When a complex of a B-on-Si substitution and a missing Si atom (B(Si)–v(Si)) in zinc-blende Si0.5Ge0.5 (ordered alloy, charge state -1, Cs symmetry) is calculated with r2SCAN (remark: another spin is lower in r2SCAN), the average B–Ge bond length (3 bonds of the defect B, 64-site supercell, single k-point) is 2.133 angstrom and the total magnetic moment (spin contribution) is 2 μ_B.